At the HSE06 on r²SCAN geometries level, a Ga atom (bonded to 4 O; 3.44 Å from the defect) at an O vacancy holding two H (charge +2; as one H on metal and a hydroxyl; the missing O was bonded to 2 In and 2 Ga; nearest metals Ga at 2.0 Å, In at 2.2 Å, Ga at 2.2 Å, In at 2.7 Å and Ga at 3.4 Å) in amorphous indium gallium oxide with an atomic In:Ga ratio of 3:1 (remark: such values missed their lab check; a learned potential made the glass; the sign means little, as η is near 1) shows a ⁷¹Ga QCC (C_Q) of -14.7 MHz.
According to DFT-r2SCAN, a Ga atom (bonded to 4 O; 3.78 Å from the defect) at interstitial H (charge +1; as a hydroxyl; nearest metals Zn at 2.4 Å, Zn at 2.4 Å, In at 2.7 Å, In at 2.7 Å and In at 2.7 Å) in reduced-density amorphous InGaZnO4 (ρ = 5.24 g cm⁻³) (remark: such values missed their lab check; a learned potential made the glass) has a ⁷¹Ga QCC (C_Q) of 13.4 MHz and an EFG asymmetry parameter η of 0.07.
At the HSE06 on r²SCAN geometries level, a Ga atom (bonded to 4 O; to 5 O without the defect; 3.40 Å from the defect) at an O vacancy (charge 0; the missing O was bonded to 1 In and 2 Ga; nearest metals Ga at 1.3 Å, Ga at 1.6 Å, In at 2.2 Å, In at 3.4 Å and Ga at 3.4 Å) in amorphous In-Ga-Zn oxide (In:Ga:Zn = 1:4:1) (remark: such values missed their lab check; a learned potential made the glass) shows a ⁷¹Ga QCC (C_Q) of 14.4 MHz.
At the r²SCAN with semicore states level, a Ga atom (bonded to 4 O at 1.83 to 1.91 Å) in amorphous mixed oxide of indium, gallium and zinc in the atomic proportions 1:1:4 (defect-free, melt-quenched sample 2) (remark: such values missed their lab check; a learned potential made the glass) shows a ⁷¹Ga QCC (C_Q) of -10.4 MHz.
According to r²SCAN with semicore states, a Ga atom (bonded to 4 O at 1.81 to 1.97 Å) in amorphous In-Ga oxide (In:Ga = 1:1) (defect-free, quenched sample 3) (remark: such values missed their lab check; a learned potential made the glass) has a ⁷¹Ga QCC (C_Q) of 32.4 MHz.
According to LAK on r²SCAN geometries, a Ga atom (neighbours O at 1.85, 1.89, 1.95 and 2.02 Å; H at 1.64 Å; nearest metal Ga at 3.17 Å; 1.64 Å from the defect) at interstitial H (charge -1; as H on metal; nearest metals Ga at 1.6 Å, Ga at 1.7 Å, Ga at 2.5 Å, Ga at 2.6 Å and Ga at 3.2 Å) in amorphous-phase Ga2O3 (remark: such values missed their lab check; a learned potential made the glass; usually not the lowest form at this charge) has a ⁷¹Ga QCC (C_Q) of -21.3 MHz and an EFG asymmetry parameter η of 0.61.
According to LAK on r²SCAN geometries, a Ga atom (neighbours O at 1.81, 1.81, 1.83 and 1.94 Å; nearest metal Zn at 2.79 Å; 2.73 Å from the defect) at an O vacancy (charge +2; the missing O was bonded to 2 Ga and 1 Zn; nearest metals Zn at 1.6 Å, Ga at 2.4 Å, Ga at 2.7 Å, Zn at 3.5 Å and Ga at 3.5 Å) in amorphous mixed oxide of indium, gallium and zinc in the atomic proportions 2:3:1 (remark: such values missed their lab check; a learned potential made the glass) has a ⁷¹Ga QCC (C_Q) of 24.7 MHz and an EFG asymmetry parameter η of 0.54.
According to DFT-r2SCAN, a Ga atom (bonded to 5 O; 3.16 Å from the defect) at interstitial H (charge +1; as a hydroxyl; nearest metals Ga at 2.4 Å, Ga at 2.4 Å, In at 2.9 Å, In at 3.1 Å and Ga at 3.1 Å) in amorphous In-Ga-Zn oxide (In:Ga:Zn = 2:2:1) (remark: such values missed their lab check; a learned potential made the glass) has a ⁷¹Ga QCC (C_Q) of 8.9 MHz and an EFG asymmetry parameter η of 0.27.
At the LAK on r²SCAN geometries level, a Ga atom (bonded to 4 O; to 5 O without the defect; 2.21 Å from the defect) at an O vacancy holding one H (charge -1; as H on metal; the missing O was bonded to 1 In and 3 Ga; nearest metals In at 2.0 Å, Ga at 2.1 Å, Ga at 2.2 Å, Ga at 2.4 Å and Ga at 3.2 Å) in amorphous indium gallium oxide with an atomic In:Ga ratio of 1:2 (remark: such values missed their lab check; a learned potential made the glass; metals trap two of the electrons, and in HSE06 such forms are almost never as stable as charge +1) shows a ⁷¹Ga QCC (C_Q) of -19.4 MHz.
At the r²SCAN with semicore states level, a Ga atom (bonded to 4 O at 1.80 to 1.90 Å) in amorphous mixed oxide of indium, gallium and zinc in the atomic proportions 2:1:1 (defect-free, melt-quenched sample 5) (remark: such values missed their lab check; a learned potential made the glass) shows a ⁷¹Ga QCC (C_Q) of 27.2 MHz.
At the LAK on r²SCAN geometries level, a Ga atom (bonded to 4 O; 3.11 Å from the defect) at interstitial H (charge -1; as H on metal; nearest metals Ga at 1.6 Å, Zn at 2.1 Å, Ga at 2.6 Å, Zn at 2.7 Å and Ga at 3.1 Å) in amorphous mixed oxide of indium, gallium and zinc in the atomic proportions 1:1:2 (remark: such values missed their lab check; a learned potential made the glass; usually not the lowest form at this charge; the sign means little, as η is near 1) shows a ⁷¹Ga QCC (C_Q) of -13.5 MHz.
According to LAK on r²SCAN geometries, a Ga atom (bonded to 5 O at 1.92 to 1.97 Å) in amorphous indium gallium oxide with an atomic In:Ga ratio of 2:1 (defect-free, melt-quenched sample 1) (remark: such values missed their lab check; a learned potential made the glass) has a ⁷¹Ga QCC (C_Q) of 21.4 MHz.
At the DFT-r2SCAN level, a Ga atom (bonded to 4 O; 2.73 Å from the defect) at interstitial H (charge +1; as a hydroxyl; nearest metals Ga at 2.4 Å, Ga at 2.5 Å, Ga at 2.5 Å, Ga at 2.7 Å and In at 3.2 Å) in amorphous mixed oxide of indium, gallium and zinc in the atomic proportions 1:3:2 (remark: such values missed their lab check; a learned potential made the glass) shows a ⁷¹Ga QCC (C_Q) of 18.4 MHz and an EFG asymmetry parameter η of 0.36.
According to LAK on r²SCAN geometries, a Ga atom (bonded to 4 O at 1.84 to 1.91 Å) (the higher in coupling of 2 such) in amorphous mixed oxide of indium, gallium and zinc in the atomic proportions 1:3:6 (defect-free, melt-quenched sample 3) (remark: such values missed their lab check; a learned potential made the glass) has a ⁷¹Ga QCC (C_Q) of 12.1 MHz.
According to LAK on r²SCAN geometries, a Ga atom (bonded to 4 O; 3.38 Å from the defect) at interstitial H (charge +1; as a hydroxyl; nearest metals Zn at 2.4 Å, Zn at 2.5 Å, Zn at 2.7 Å, Ga at 3.1 Å and Ga at 3.1 Å) in amorphous mixed oxide of indium, gallium and zinc in the atomic proportions 1:2:1 (remark: such values missed their lab check; a learned potential made the glass) has a ⁷¹Ga QCC (C_Q) of 18.7 MHz.
According to LAK on r²SCAN geometries, a Ga atom (bonded to 4 O at 1.83 to 1.88 Å) in amorphous mixed oxide of indium, gallium and zinc in the atomic proportions 10:1:1 (defect-free, melt-quenched sample 4) (remark: such values missed their lab check; a learned potential made the glass) has a ⁷¹Ga QCC (C_Q) of -9.6 MHz.